Computed values

Ta₃VCo₂ in Fmm2, uniaxial strain ∥ [001]: +1.5%
functional: LDA
computed bandgap: 0.00 eV

InAl₂BP₄ in Cm
functional: PBEsol
cell volume per atom: 19.1 Å³/atom